Computed values

Crystal & Space group & Case & Method & Remark & Barrier to splitting gaseous N2 by a learned potential, which relaxed the structures [eV] & Barrier to splitting adsorbed N2 by a learned potential, which relaxed the structures [eV] & Transition-state energy for splitting N2 by a learned potential, which relaxed the structures [eV] \\
\hline
Ho4PdGa12 & Im-3m & (1 1 1) slab & PET-MAD, on structures that it relaxed and DFT didn't & on (111), next to Ga, Ho and Pd & 1.38 & 1.86 & 1.384 \\